{"compound": "an antiparallel bilayer of PtS2 midway between AbC AcB and AbC BaC stacking", "system": "under a vertical pressure of 4 GPa, sites lettered from the bottom, anions in capitals", "method": "optB86b-vdW", "remark": "not checked against measurements; sensitive to the choice of valence shells", "stacking energy (enthalpy) referenced to AbC AcB [meV per unit cell]": 56.91, "interlayer distance between facing atomic planes [angstrom]": 2.556}